First-principles data

Calculations on the (01-12) surface of MgCN2 (R-3m) with r²SCAN yield an electron affinity (semilocal DFT) of 1.28 eV and a semi-local DFT ionization potential (IP) of 5.64 eV.